DFT results

Task: estimate the rev-vdW-DF2 with spin-orbit coupling result for a bilayer of SnSSe (S-Sn-Se from the bottom) on SnSSe (Se-Sn-S from the bottom) in AcB AcB stacking (stacking sequence read from the bottom up, capital letters denote anions) (remark: not checked against measurements).
Answer: valence band maximum relative to the vacuum above (at Γ) -6.031 eV, share of the valence band maximum on layer 1 from the bottom 50 %, share of the valence band maximum on layer 2 from the bottom 50 %, conduction band minimum relative to the vacuum above (at M) -5.374 eV, share of the conduction band minimum on layer 1 from the bottom 50 % and share of the conduction band minimum on layer 2 from the bottom 50 %

Task: estimate the optB86b-vdW result for a bilayer of MoSiGeN4 (N-Si-N-Mo-N-Ge-N from the bottom) on WSi2N4 in AbBcBbA CbBaBbC stacking (stacking written from the bottom layer up, anion sites capitalized, lattice mismatch fully accommodated by strain) (remark: not checked against measurements).
Answer: valence band maximum relative to the vacuum above -5.802 eV and conduction band minimum relative to the vacuum above -4.475 eV

Task: estimate the r²SCAN+rVV10 result for a 5-layer stack of H-MoTe2 in AbA CaC BcB CaC AbA stacking (stacking sequence read from the bottom up, capital letters denote anions) (remark: not checked against measurements).
Answer: valence band maximum relative to the vacuum above (at Γ) -5.048 eV, share of the valence band maximum on layer 1 from the bottom 9 %, share of the valence band maximum on layer 2 from the bottom 27 %, share of the valence band maximum on layer 3 from the bottom 27 %, share of the valence band maximum on layer 4 from the bottom 27 % and share of the valence band maximum on layer 5 from the bottom 9 %

Task: estimate the DFT-LDA result for a SnSSe (S-Sn-Se from the bottom) on PtSe₂ bilayer with the PtSe₂ layer on AbC and the SnSSe layer on BcA sites (stacking written from the bottom layer up, anion sites capitalized, lattice mismatch fully accommodated by strain) (remark: not checked against measurements).
Answer: valence band maximum relative to the vacuum above -5.515 eV and conduction band minimum relative to the vacuum above -5.285 eV

Q: What does DFT-LDA give for a bilayer of GaSe-type In2SeTe (Te-In-In-Se from the bottom) on GaSe-type In2SeTe (Se-In-In-Te from the bottom) in AbbA CbbC stacking (sites lettered from the bottom, anions in capitals) (remark: not checked against measurements)?
A: The valence band maximum relative to the vacuum above is -5.563 eV and the conduction band minimum relative to the vacuum above is -4.785 eV.

Task: estimate the DFT-LDA result for a van der Waals heterobilayer of ZnBr₂ (CdI₂ structure) on HfSe₂, antiparallel, in AbC AcB stacking (stacking written from the bottom layer up, anion sites capitalized, lattice mismatch fully accommodated by strain) (remark: not checked against measurements).
Answer: valence band maximum relative to the vacuum above -5.385 eV and conduction band minimum relative to the vacuum above -5.120 eV

Q: What does r²SCAN+rVV10 give for a one-layer AlInS₂Se sheet isostructural with α-In₂Se₃, atomic layers S-Al-Se-In-S counted from the bottom (relaxed from a polar start, tetrahedral metal below and octahedral metal above) (remark: not checked against measurements; another form is lower than the polar one)?
A: The valence band maximum relative to the vacuum above (at 0.12 of the way from Γ to M) is -6.835 eV and the conduction band minimum relative to the vacuum above (at M) is -5.209 eV.

Task: estimate the rev-vdW-DF2 with spin-orbit coupling result for a parallel bilayer of CdI2-type ZnCl2 on GaS in AbbA BcA stacking (sites lettered from the bottom, anions in capitals, strained to a common lattice) (remark: not checked against measurements).
Answer: valence band maximum relative to the vacuum above (at 0.27 of the way from Γ to K) -6.365 eV, share of the valence band maximum on layer 1 from the bottom 96 %, share of the valence band maximum on layer 2 from the bottom 4 %, conduction band minimum relative to the vacuum above (at M) -3.893 eV, share of the conduction band minimum on layer 1 from the bottom 87 % and share of the conduction band minimum on layer 2 from the bottom 13 %

Task: estimate the HSE06 on r²SCAN+rVV10 geometries result for monolayer GaSe-type AlSe on a polar monolayer of CuInP2Se6 (√3×√3 on 1×1 cells, rotated by 30°, the polar layer strained to fit, the polar layer's dipole towards GaSe-type AlSe, which lies on its side with the Cu) (remark: not checked against measurements).
Answer: valence band maximum relative to the vacuum above (at K in the supercell's folded zone) -6.144 eV, share of the valence band maximum on layer 1 from the bottom 99 %, share of the valence band maximum on layer 2 from the bottom 1 %, conduction band minimum relative to the vacuum above (at Γ in the supercell's folded zone) -4.121 eV, share of the conduction band minimum on layer 1 from the bottom 97 % and share of the conduction band minimum on layer 2 from the bottom 3 %

Q: What does HSE06 on r²SCAN+rVV10 geometries give for HfSe₂ under ZrSSe (Se-Zr-S from the bottom), AbC BaC-stacked bilayer (stacking written from the bottom layer up, anion sites capitalized, lattice mismatch fully accommodated by strain) (remark: not checked against measurements)?
A: The valence band maximum relative to the vacuum above (at Γ) is -6.084 eV, the share of the valence band maximum on layer 1 from the bottom is 99 %, the share of the valence band maximum on layer 2 from the bottom is 1 %, the conduction band minimum relative to the vacuum above (at M) is -4.952 eV, the share of the conduction band minimum on layer 1 from the bottom is 1 % and the share of the conduction band minimum on layer 2 from the bottom is 99 %.

Q: What does optB86b-vdW give for an antiparallel two-layer stack with ZrSe₂ below, MgBr₂ above and atomic planes ordered AbC BaC from the bottom up (stacking written from the bottom layer up, anion sites capitalized, lattice mismatch fully accommodated by strain) (remark: not checked against measurements)?
A: The valence band maximum relative to the vacuum above is -5.666 eV and the conduction band minimum relative to the vacuum above is -5.194 eV.

Task: estimate the rev-vdW-DF2 result for SnS₂ under ZrSSe (S-Zr-Se from the bottom), AbC BaC-stacked bilayer (stacking written from the bottom layer up, anion sites capitalized, lattice mismatch fully accommodated by strain) (remark: not checked against measurements).
Answer: valence band maximum relative to the vacuum above -5.979 eV and conduction band minimum relative to the vacuum above -5.515 eV

Q: What does optB86b-vdW give for ML PtS₂ atop polar ML CuBiP₂S₆ (√3×√3/1×1 supercell, twist angle 30°, polar layer strained to match, its polarization pointing toward PtS₂, which is on its Cu side) (remark: not checked against measurements)?
A: The valence band maximum relative to the vacuum above is -6.065 eV and the conduction band minimum relative to the vacuum above is -4.737 eV.

Task: estimate the HSE06 on r²SCAN+rVV10 geometries result for monolayer NbOCl₂ in the NbOI₂ structure (biaxial strain of -1%, optimized from a polar starting geometry) (remark: not checked against measurements).
Answer: valence band maximum relative to the vacuum above (at S) -6.787 eV and conduction band minimum relative to the vacuum above (at Y) -4.998 eV

Task: estimate the optB86b-vdW result for a ZrSSe (S-Zr-Se from the bottom) on ZrSe₂ bilayer with the ZrSe₂ layer on AbC and the ZrSSe layer on BcA sites (stacking written from the bottom layer up, anion sites capitalized, lattice mismatch fully accommodated by strain) (remark: not checked against measurements).
Answer: valence band maximum relative to the vacuum above -5.715 eV and conduction band minimum relative to the vacuum above -5.502 eV

Task: estimate the rev-vdW-DF2 with spin-orbit coupling result for a 5-layer stack of InSe in AbbA BccB CaaC BccB CaaC stacking (sites lettered from the bottom, anions in capitals) (remark: not checked against measurements).
Answer: valence band maximum relative to the vacuum above (at 0.12 of the way from Γ to K) -5.563 eV, share of the valence band maximum on layer 1 from the bottom 11 %, share of the valence band maximum on layer 2 from the bottom 23 %, share of the valence band maximum on layer 3 from the bottom 29 %, share of the valence band maximum on layer 4 from the bottom 25 % and share of the valence band maximum on layer 5 from the bottom 12 %

Task: estimate the optB86b-vdW result for a bilayer of GaSe-type GaInS2 (S-In-Ga-S from the bottom) on SnSe2 in AbC AccA stacking (stacking written from the bottom layer up, anion sites capitalized, lattice mismatch fully accommodated by strain) (remark: not checked against measurements).
Answer: valence band maximum relative to the vacuum above -5.687 eV and conduction band minimum relative to the vacuum above -5.042 eV

Q: What does DFT-LDA give for a bilayer of GaSe-type Ga2SeTe (Se-Ga-Ga-Te from the bottom) on ZrSe2 in AbC BccB stacking (sites lettered from the bottom, anions in capitals, strained to a common lattice) (remark: not checked against measurements; rough, as the gap is nearly or fully closed)?
A: The valence band maximum relative to the vacuum above is -4.880 eV and the conduction band minimum relative to the vacuum above is -4.869 eV.

Q: What does r²SCAN+rVV10 give for a CuInP₂S₆-type monolayer of AgScP₂Se₆ (dipole-up state, relaxation started from a polar geometry) (remark: not checked against measurements; it has no polar well)?
A: The valence band maximum relative to the vacuum above (at M) is -5.928 eV and the conduction band minimum relative to the vacuum above (at K) is -4.025 eV.

Q: What does DFT-LDA give for a bilayer of GaSe-type GaInSe2 (Se-In-Ga-Se from the bottom) on GaSe-type GaInSe2 (Se-Ga-In-Se from the bottom) in AbbA CbbC stacking (stacking sequence read from the bottom up, capital letters denote anions) (remark: not checked against measurements)?
A: The valence band maximum relative to the vacuum above is -5.572 eV and the conduction band minimum relative to the vacuum above is -4.511 eV.

Task: estimate the optB86b-vdW result for monolayer SnSe2 on a polar monolayer of α-In2Se3-type Al2Se3 (1×1 on 1×1 cells, the polar layer strained to fit, the polar layer's dipole towards SnSe2, which lies on its fourfold side) (remark: not checked against measurements; rough, as the gap is nearly or fully closed).
Answer: valence band maximum relative to the vacuum above -5.383 eV and conduction band minimum relative to the vacuum above -5.380 eV

Task: estimate the DFT-LDA result for a bilayer of ZrSSe (Se-Zr-S from the bottom) on GaSe in AbbA CbA stacking (sites lettered from the bottom, anions in capitals, strained to a common lattice) (remark: not checked against measurements).
Answer: valence band maximum relative to the vacuum above -5.838 eV and conduction band minimum relative to the vacuum above -5.404 eV

Task: estimate the rev-vdW-DF2 result for bilayer ZnI₂ in the CdI₂ structure, parallel, AbC AbC stacked (stacking sequence read from the bottom up, capital letters denote anions) (remark: not checked against measurements).
Answer: valence band maximum relative to the vacuum above -6.178 eV and conduction band minimum relative to the vacuum above -4.352 eV

Task: estimate the rev-vdW-DF2 result for a PtSSe (Se-Pt-S from the bottom) on PtSe₂ bilayer with the PtSe₂ layer on AbC and the PtSSe layer on BcA sites (stacking written from the bottom layer up, anion sites capitalized, lattice mismatch fully accommodated by strain) (remark: not checked against measurements).
Answer: valence band maximum relative to the vacuum above -6.197 eV and conduction band minimum relative to the vacuum above -5.359 eV